Computed values

sodium telluride (Na<sub>2</sub>Te<sub>5</sub>) (P-1, no. 2) / HSE / calculated minimum vertical gap between the valence and conduction bands 0.67 eV
ThHf(CN<sub>2</sub>)N<sub>2</sub> (Cmcm, no. 63) / r²SCAN (remark: without LO-TO splitting) / ω<sub>max</sub>(Γ) 2047 cm-1
BeGeN2 (Pmc21) / an optimally tuned hybrid (PBE-based) / optimally tuned short-range exact-exchange fraction 25.2 % / spatial spread of the Wannier orbital on which the hybrid functional is tuned 1.33 Å²
CsTaS3 (P63mc) / r²SCAN / ρ 4.73 g/cm^3 / formation energy with respect to competing phases 23 meV/atom / cohesive energy (E<sub>coh</sub>) 4.86 eV per atom
Tl<sub>3</sub>In<sub>3</sub>TeS<sub>2</sub> (P31m, no. 157) / r2SCAN+rVV10 / frequency of the lowest-lying optic mode at the zone centre 32 cm-1 / highest zone-centre vibrational frequency including the LO shift 243 cm-1
intermetallic Y<sub>2</sub>Sc<sub>3</sub>Pt<sub>2</sub> (C2/c, no. 15) / r²SCAN / transport spin polarization (negative if minority spins dominate) 0.0 % / lowest Drude plasma frequency in any crystal direction 1.72 eV / largest plasma energy ħω_p along any direction 2.06 eV / ρλ figure of merit 24.5 10⁻¹⁶ Ω m² / product of bulk resistivity and mean free path along the most favourable axis 21.7 10⁻¹⁶ Ω m² / product of bulk resistivity and mean free path along the least favourable axis 29.3 10⁻¹⁶ Ω m²
RbHClF (Ima2) / r²SCAN / magnetic moment 0.00 μ_B/atom
SnGeSe<sub>3</sub> (Cmc2<sub>1</sub>, no. 36) / r2SCAN, of the electrons alone, at long wavelengths / linear birefringence 0.377 / index of refraction (n) 2.885